Calculated properties

r²SCAN ΔSCF on r²SCAN+rVV10 geometries gives an N atom (in a molecule with no bond to the surface; bonded to H and 2 C; donating an H bond to O) of intact adsorbed imidazole on amorphous SiO2 with 4.1 Si-CH3 per nm² (coverage 0.69 per nm²) (remark: not checked against measurements; one small patch, and a learned potential made the glass) a core-level N 1s binding-energy shift (relative to N bonded to H and 2 C in gaseous imidazole) of -1.63 eV, an initial-state part of the N 1s shift (relative to N bonded to H and 2 C in gaseous imidazole) of -0.57 eV and a final-state (screening) part of the N 1s shift (relative to N bonded to H and 2 C in gaseous imidazole) of -1.06 eV.

B2GP-PLYP-D3(BJ)//ωB97X-D3(BJ) predicts that the gas-phase dissociative ionization e⁻ + Mn(MeCp) → Mn⁺ + MeCp + 2 e⁻ (remark: not checked against measurements) has a minimum energy thermochemically required for the reaction at 0 K of 9.61 eV.

HSE06 gives an O vacancy (charge +1; the missing O was bonded to 1 In, 2 Ga and 1 Zn; nearest metals In at 2.0 Å, Ga at 2.0 Å, Zn at 2.5 Å, Ga at 2.5 Å and Ga at 3.5 Å) in amorphous In-Ga-Zn oxide (In:Ga:Zn = 3:2:1) (remark: not checked against measurements; a learned potential made the glass) an Eq − ½(E_(q−1) + E_(q+1)) (> 0: charge state q never stable) of 0.89 eV.

r²SCAN predicts that an O vacancy holding one H in amorphous InGaZnO4 (cooled at 270 K/ps) (charge +1, with H bonded to Zn at 1.78 Å, Zn at 1.85 Å, In at 2.28 Å, and 2.83 Å from the nearest O) (remark: a learned potential made the glass; this method's wavenumbers just missed their lab check) has an ω_max of H (harmonic) of 1148 cm-1 and a net Bader charge of H of -0.48 e.

r²SCAN+rVV10 gives a tungsten atom occupying an arsenic lattice site (W_As) in As2Se3 (arsenic selenide) [C2/m, monoclinic] (4i Wyckoff site, 6 Se neighbours, mean distance 2.68 Å) a nearest-neighbour distance dNN of W (neighbour: As), charge -4 of 2.39 Å and a W displacement from the ideal lattice site, charge state -4 of 0.51 Å.

optB88-vdW//rev-vdW-DF2 gives the reaction Ni(tmeda)(CH3)Cl* + H* → Ni(tmeda)Cl* + CH4* on Al/Ni-terminated NiAl(110) (tmeda: tetramethylethylenediamine) (remark: the same calculation in rev-vdW-DF2 missed its lab check; a bond is so stretched that an adsorbate may be little more than its pieces; a lower minimum lies just before the saddle; the top lies below the separated reactants or products) a reaction barrier referenced to the separately adsorbed reactants of -0.12 eV.

r²SCAN with HSE06 band edges gives a molybdenum atom occupying an yttrium lattice site (Mo_Y) in cubic yttria (lattice site of multiplicity 8 and Wyckoff letter a, bonded to 6 O, bond lengths averaging 2.28 Å) a no-phonon line energy for electron trapping by the defect in charge state +2 of 2.88 eV, an E_rel (e⁻ capture at q = +2) of 0.95 eV, a ⟨ħω⟩ (e⁻ capture, initial q = +2) of 74 meV, a Huang–Rhys factor S (lower bound, electron capture, q = +2) of 12.8, a classical nonradiative multiphonon (NMP) barrier for electron capture in charge state +2 of 0.98 eV and a FWHM at 300 K of the luminescence from electron capture by a centre of charge +2 of 0.66 eV.

r²SCAN+rVV10 predicts that initially unpassivated molybdenum (110) surface with fluorine adsorbed to an areal density of 21.5 atoms/nm² (in-plane supercell area: 0.84 nm2) (remark: a rebuilt layer, which a real surface needn't reach; this method missed its lab check on level shifts) has an electron work function of 6.55 eV and a work function shift with respect to the unmodified surface of 1.89 eV.

PBEsol predicts that tetragonal (P42/nmc) HfO2 with Ba on 3.12% of the cation sites and compensating vacancies on 1.56% of the O sites (clamped to the polar phase's (111) plane at -1% biaxial strain, in its own lowest orientation, one quasi-random Hf31BaO63 cell) (remark: the same calculation in r2SCAN+rVV10 missed its lab check; the tetragonal cell is distorted, and is tetragonal only on average) has a direction-averaged clamped-strain static permittivity of 31.7, a static κ normal to the film at fixed strain, fourfold axis about 55° off the film normal of 36.4, a lowest principal static dielectric constant at constant strain of 26.2, an intermediate principal low-frequency dielectric constant at constant strain, ionic plus electronic of 31.6 and a largest principal static εr at constant strain of 37.4.

r²SCAN-D4//ωB97X-D3(BJ) gives the gas-phase dissociative electron attachment e⁻ + GaH(OiPr) → GaH + OiPr⁻ (remark: not checked against measurements) a minimum energy thermochemically required for the reaction at 0 K of 0.82 eV.

r²SCAN+rVV10 gives a free-standing (101) film of 8 cation layers cut from tetragonal (P42/nmc) HfO2 (indexed on a 3.6 × 3.6 × 5.2 Å cell, bare) (remark: not checked against measurements) a mean Bader charge of the cations in cation layer 1, counted inward from the surface and averaged over the two faces of 2.67 e, a mean Bader charge of the cations in cation layer 2, counted inward from the surface and averaged over the two faces of 2.68 e, a mean Bader charge of the cations in cation layer 3, counted inward from the surface and averaged over the two faces of 2.68 e and a mean Bader charge of the cations in cation layer 4, counted inward from the surface and averaged over the two faces of 2.68 e.

r²SCAN predicts that an arsenic atom occupying an oxygen lattice site (As_O) in rutile stannic oxide [P42/mnm, tetragonal] has a Bader charge of the As atom in charge state +5 of 1.75 e, a Bader charge of the As atom in charge state +3 of 0.91 e, a Bader charge of the As atom in charge state +1 of 0.06 e and a Bader charge of the As atom in charge state 0 of -0.41 e.

HSE06-D3(BJ)//r²SCAN+rVV10 predicts that the reaction O-H* + Mo(PhEt)2 → O-Mo(PhEt)(PhEt·H)* (Mo(PhEt)2 = bis(ethylbenzene)molybdenum) at a full inhibitor layer of bis(dimethylamino)dimethylsilane (bound by SiMe2(NMe2)2 + H* → SiC4H12N* + C2H7N; 1.8 per nm²) on amorphous Al2O3 with 7.2 OH per nm² (1.11 nm² cell) (remark: not checked against measurements; a spectator ligand has slipped on or left its metal; an unconfirmed saddle; one patch of a glass that a learned potential made; the slab has a lower form) has an apparent barrier (transition state vs. separated reactants) of 2.51 eV and a transition-state energy difference between the inhibited and uninhibited surfaces (inhibited − uninhibited, each at its best site) of 2.15 eV.

optB88-vdW on rev-vdW-DF2 geometries gives an ordered monolayer of the thiol C12H10S (R-SH → RS* + H*, R = biphenyl-4-yl, H* on a surface anion) on clean monoclinic ZrO2(-111) (surface density 2.25 molecules per nm², 1 in each cell) (remark: this kind of calculation missed its lab check; such changes were mostly too negative) a work function shift relative to the uncoated surface, from the vacuum potential step in the absence of band bending of -0.52 eV.

r²SCAN + T-matrix and Boltzmann transport gives a copper atom occupying a magnesium lattice site (Cu_Mg) in rock-salt magnesia (1×10²⁰ cm⁻³ of defects in the -1 charge state, neglecting phonon-carrier scattering) (remark: this method missed its lab check on dopants that give free carriers) a phonon thermal conductivity at 300 K with the defect's mass mismatch but unchanged force constants of 46.0 W/m·K.

RPBE on rescaled rev-vdW-DF2 geometries predicts that the Pd(100) slab with a single Pt-for-Pd substitution at 1.9 Å depth (remark: the same calculation in rev-vdW-DF2 missed its lab check on pure metals) has a substitution energy of Pt for Pd relative to bulk Pt and bulk Pd of -0.07 eV and an E_segr from a like site at 3.9 Å depth to this site (negative if exothermic) of 0.02 eV.

rev-vdW-DF2 predicts that C on B's site beside a vacancy of N in free-standing monolayer h-BN (remark: not checked against measurements) has a formation energy when neutral (from graphite, α-B and N2 gas) of 9.92 eV.

PBEsol (partly with r²SCAN force constants) + T-matrix and Boltzmann transport predicts that a phosphorus atom occupying an oxygen lattice site (P_O) in wurtzite zinc(II) oxide [P63mc, hexagonal] (charge state q = 0, spin S = 1/2, defect density 1×10²⁰ cm⁻³) (remark: the same calculation in r2SCAN missed its lab check; leaves out scattering by the defect's spin or reorientation; the change in the bonds probably reaches beyond the atoms calculated; sensitive to a small gap between the defect's levels) has a 300 K lattice thermal conductivity k⊥c of 26.9 W/m·K and a phonon thermal conductivity parallel to the c-axis at T = 300 K of 30.4 W/m·K.

LDA predicts that tetragonal P42/nmc ZrO2 with Er substituting 6.25% of the cation sites and charge-compensating vacancies on 1.56% of the O sites (epitaxially strained to the (111) plane of the polar phase at 0% biaxial strain, in its own lowest-energy orientation, single Zr30Er2O63 SQS) (remark: not checked against measurements) has a pseudocubic short-axis length of 5.043 Å, a middle pseudocubic lattice parameter of 5.055 Å and a longest pseudocubic lattice constant of 5.123 Å.

r²SCAN gives fcc rhodium bicrystal with a Σ3 [1-10] asymmetric tilt boundary joining (331) and (5 5 11) planes (remark: this method missed its lab check) a σGB (grain boundary energy) of 0.674 J/m² and a grain boundary excess volume per unit area of 0.16 Å.

PBE0-D3(BJ)/SMD//B3LYP-D4 gives the aqueous cleavage of the Mo-O bond of MoO2(OH)-OMoO2OH (a cluster model of MoO3) by water (3 further explicit waters, in pure water, hydrolysis) (remark: this method missed its lab check; the change with temperature is unreliable; rough, as its top isn't a saddle; the metal has fewer neighbors than in many solids, so may react far more easily than its film; the metal may hold too few waters; ωB97M-V's barriers on metals are below measured ones; forms with a further bridge, which can be much lower, were left out) a common logarithm of the transition-state theory (TST) rate per bond per second in pure water at 80 °C of 9.2 and a common logarithm of the transition-state theory (TST) rate per bond per second in pure water at 160 °C of 8.4.

ωB97M-V//ωB97X-D3(BJ) gives gaseous WCl2(NH2) (name: amidodichlorotungsten) (remark: not checked against measurements; a ground state's spin is unsure) an ionization energy (adiabatic) of 7.70 eV, an adiabatic electron affinity of 1.03 eV and a vertical detachment energy of the anion of 1.05 eV.

r²SCAN on r²SCAN+rVV10 geometries gives a free-standing (010) slab of polar orthorhombic (Pca21) Hf0.5Zr0.5O2 with 2 cation layers (polarization along the c axis, alternating Hf/Zr layers, coverage of 2 H2O per 27 Å² on each surface) (remark: the same calculation in r2SCAN+rVV10 missed its lab check; rough, as the bare film leaves this phase) an energy of adsorption on the initially bare film, per H2O (negative when energetically favoured) of -1.543 eV.

harmonic transition-state theory on RPBE//rev-vdW-DF2 gives the reaction CH2CC* + O* → CHCC* + OH* on Ru(10-11) a lg(kf/s⁻¹) at 200 °C, site-normalised, unit coverages of -4.3, a lg(kf/s⁻¹) at 300 °C, site-normalised, unit coverages of -1.2, a lg(kf/s⁻¹) at 400 °C, site-normalised, unit coverages of 1.0 and a common logarithm of the rate constant of the back reaction in s⁻¹ per site, at 300 °C and unit coverages of 2.3.